DFT results

r2SCAN meta-GGA gives the point defect Cu_Ge in Ca3ZnAl3Ge2 (P31m, No. 157) (substitution level 1/6) a density of states within about 0.4 eV of the Fermi level of 0.309 states/eV per atom.
DFT (PBEsol) gives Mn27Co2 (Cm, No. 8) (dopants close together) a density of states within about 0.4 eV of the Fermi level of 1.282 states/eV per atom, a spin polarisation near the Fermi level of 3.83 %, a net spin moment of the cell of 5.192 μB, a largest spin moment on one atom of 1.713 μB and an interaction energy of the pair (negative for attraction) of -0.298 eV.
DFT-LDA predicts that the point defect Au_Mg in MgTi2Sn (P4/mmm, No. 123) (substitution level 1/8) has a density of states within about 0.4 eV of the Fermi level of 1.070 states/eV per atom.
DFT (PBEsol) gives the point defect Pb_Sb in Zr5FeSb3 (P6_3/mcm, No. 193) (substitution level 1/12) a density of states within about 0.4 eV of the Fermi level of 0.737 states/eV per atom and a spin polarisation near the Fermi level of -3.51 %.
DFT (PBEsol) gives the point defect Mg_Al in B2 RuAl (Pm-3m, No. 221) (substitution level 1/16) a density of states within about 0.4 eV of the Fermi level of 0.804 states/eV per atom.
rVV10 predicts that the point defect Rh_Ta in TaS2 (R-3m, No. 166) (substitution level 1/8) has a density of states within about 0.4 eV of the Fermi level of 0.454 states/eV per atom.
mBEEF predicts that P substituting for Bi in Pd5ZnBi (P4/mmm) (1 in 4) has a density of states within about 0.4 eV of the Fermi level of 0.515 states/eV per atom.
DFT (PBEsol) predicts that WPt2 (C2/m) has a density of states within about 0.4 eV of the Fermi level of 0.507 states/eV per atom.
HISS predicts that Cu3AlTe4 (I-42m, No. 121) has a density of states within about 0.4 eV of the Fermi level of 0.486 states/eV per atom.
TM predicts that the point defect W_Hf in HfTa5C6 (P-3m1, No. 164) (substitution level 1/4) has a density of states within about 0.4 eV of the Fermi level of 0.298 states/eV per atom.
r2SCAN meta-GGA predicts that the point defect Ag_Cu (site 2 of 2) in Co7Cu3 (P-6m2, No. 187) (Ag doping level: 11.1%) has a density of states within about 0.4 eV of the Fermi level of 0.677 states/eV per atom, a spin polarisation near the Fermi level of -61.11 %, a net spin moment of the cell of 37.01 μB and a largest spin moment on one atom of 1.881 μB.
DFT-LDA gives the point defect Au_Pt in Ba2PtZn2 (C2/m, No. 12) (substitution level 1/6) a density of states within about 0.4 eV of the Fermi level of 0.625 states/eV per atom.
optB88-vdW predicts that the point defect Bi_As (9-fold site) in CaRh6As4 (P-6m2, No. 187) (substitution level 1/12) has a density of states within about 0.4 eV of the Fermi level of 0.496 states/eV per atom.
HSE06 hybrid DFT predicts that Hf3Ir2Au3 (P-62m, No. 189) (remark: doubtful) has a density of states within about 0.4 eV of the Fermi level of 0.362 states/eV per atom.
DFT (PBEsol) gives the point defect N_O in Ba2RuFeO6 (Fm-3m, No. 225) (substitution level 1/24) (remark: not the ground state; doubtful) a density of states within about 0.4 eV of the Fermi level of 0.462 states/eV per atom, a spin polarisation near the Fermi level of 41.93 % and a largest spin moment on one atom of 3.560 μB.
DFT (PBEsol) gives HfPd14Al (P4/mmm, No. 123) a density of states within about 0.4 eV of the Fermi level of 0.998 states/eV per atom.